Calculated properties

crystal, system, theory, remark, result
"adsorbed layer of 1,3-C6H8 on Ru(0001)", "1.02 nm² cell, chd: 1,3-cyclohexadiene", RPBE//rev-vdW-DF2, not checked against measurements, "average E_ads at 2.0 adsorbates/nm², negative for exothermic adsorption -0.47 eV; average E_ads at 2.9 adsorbates/nm², negative for exothermic adsorption -0.14 eV"
an adlayer of AlF on Ir(211), 1.09 nm² cell, r2SCAN+rVV10//rev-vdW-DF2, not checked against measurements, "average E_ads at 16.4 adsorbates/nm², negative for exothermic adsorption -4.03 eV"
an adlayer of CO on Al-terminated θ-CuAl2(001), 1.46 nm² cell, rev-vdW-DF2, not checked against measurements; the surface itself rearranges; at best metastable in rev-vdW-DF2, "average E_ads at 11.6 adsorbates/nm², negative for exothermic adsorption -0.87 eV"
an adlayer of NO on Si-terminated tetragonal MoSi2(112), 1.24 nm² cell, rev-vdW-DF2, not checked against measurements; the surface itself rearranges; at best metastable in rev-vdW-DF2, "average E_ads at 6.5 adsorbates/nm², negative for exothermic adsorption -2.62 eV"
adsorbate layer of NO on RuAl(100) with Al termination, 1.07 nm² surface supercell, optB88-vdW//rev-vdW-DF2, not checked against measurements, "average E_ads at 0.9 adsorbates/nm², negative for exothermic adsorption -3.39 eV; average E_ads at 1.9 adsorbates/nm², negative for exothermic adsorption -3.43 eV"
an adlayer of chd on Ru/Si-terminated CsCl-type RuSi(110), "1.7 nm² cell, chd: 1,3-cyclohexadiene", optB88-vdW//rev-vdW-DF2, not checked against measurements, "average E_ads at 0.6 adsorbates/nm², negative for exothermic adsorption -1.41 eV; average E_ads at 1.2 adsorbates/nm², negative for exothermic adsorption -1.36 eV; average E_ads at 1.8 adsorbates/nm², negative for exothermic adsorption -1.22 eV; average E_ads at 2.4 adsorbates/nm², negative for exothermic adsorption -1.12 eV"
an adlayer of PF3 on Si-terminated IrSi(011) (axes b < a < c), 1.57 nm² cell, RPBE//rev-vdW-DF2, "not checked against measurements; the surface itself rearranges; at best metastable in rev-vdW-DF2; a forced packing, past saturation; lies above a mixture of thinner and denser layers in rev-vdW-DF2", "average E_ads at 5.7 adsorbates/nm², negative for exothermic adsorption 0.03 eV"
CO-covered Mo(321), 1.11 nm² surface supercell, RPBE//rev-vdW-DF2, -, "average E_ads at 16.2 adsorbates/nm², negative for exothermic adsorption -0.87 eV"
adsorbate layer of NO on Mo5Si3(110) with Si termination, 1.01 nm² surface supercell, r2SCAN+rVV10//rev-vdW-DF2, not checked against measurements; the surface itself rearranges; at best metastable in rev-vdW-DF2, "average E_ads at 11.9 adsorbates/nm², negative for exothermic adsorption -1.76 eV; average E_ads at 14.9 adsorbates/nm², negative for exothermic adsorption -1.49 eV"
CO-covered Ni(111), 0.85 nm² surface supercell, optB88-vdW//rev-vdW-DF2, not checked against measurements; lies above a mixture of thinner and denser layers in rev-vdW-DF2, "average E_ads at 10.6 adsorbates/nm², negative for exothermic adsorption -1.77 eV"
"C6H6 adlayer/TiSi(210) (Si-terminated, b < c < a)", 0.97 nm² surface supercell, r2SCAN+rVV10//rev-vdW-DF2, not checked against measurements, "average E_ads at 1.0 adsorbates/nm², negative for exothermic adsorption -0.69 eV; average E_ads at 2.1 adsorbates/nm², negative for exothermic adsorption -0.69 eV; average E_ads at 3.1 adsorbates/nm², negative for exothermic adsorption -0.66 eV; average E_ads at 4.1 adsorbates/nm², negative for exothermic adsorption -0.66 eV"
CH3-covered Al/Ir-terminated IrAl(110), 1.02 nm² surface supercell, rev-vdW-DF2, not checked against measurements, "average E_ads at 1.0 adsorbates/nm², negative for exothermic adsorption -2.04 eV; average E_ads at 3.9 adsorbates/nm², negative for exothermic adsorption -2.08 eV; average E_ads at 5.9 adsorbates/nm², negative for exothermic adsorption -2.07 eV; average E_ads at 6.8 adsorbates/nm², negative for exothermic adsorption -2.07 eV; average E_ads at 7.8 adsorbates/nm², negative for exothermic adsorption -2.05 eV; average E_ads at 8.8 adsorbates/nm², negative for exothermic adsorption -1.93 eV"
adlayer of COD on Pt(111), "1.69 nm² cell, cod: 1,5-cyclooctadiene", r2SCAN+rVV10//rev-vdW-DF2, "not checked against measurements; a forced packing, past saturation", "average E_ads at 3.5 adsorbates/nm², negative for exothermic adsorption -1.82 eV; average E_ads at 4.1 adsorbates/nm², negative for exothermic adsorption -1.16 eV"
an adlayer of C6H6 on W(110), 1.78 nm² cell, rev-vdW-DF2, "not checked against measurements; a forced packing, past saturation", "average E_ads at 3.9 adsorbates/nm², negative for exothermic adsorption -1.05 eV"